Compound  Space group  System  Theory  Remark  Result
Cr2W2P3N  P3m1, No. 156  -  r2SCAN meta-GGA  doubtful: it includes the strain energy of another functional's geometry  ΔHf -0.28 eV per atom
WSeTe  -  neutral tungsten-on-tellurium antisite defect in a sheet, calculated in a cell of 36 atoms  DFT (PBE)  doubtful  work function Φ 4.23 eV
L10 NiPt  P4/mmm  (110) surface, 11.5 Å film  DFT (PBE)  -  net spin moment 0.57 μ_B/atom
FeGa2S4 (iron thiogallate)  P-3m1, No. 164  sheet, 1L  rev-vdW-DF2  -  net spin moment 0.54 μ_B/atom